Computed values

We ran DFT (LDA) on a Cu substitutional on Co (Cu(Co)) (site 3 of 3) in intermetallic Co₃Pd in Pmm2, orthorhombic (8.33% Cu doping) and found that its density of states within about 0.4 eV of the Fermi level is 0.975 states/eV per atom, its spin polarisation near the Fermi level is -57.90 %, its net spin moment of the cell is 19.57 μB and its largest spin moment on one atom is 1.735 μB.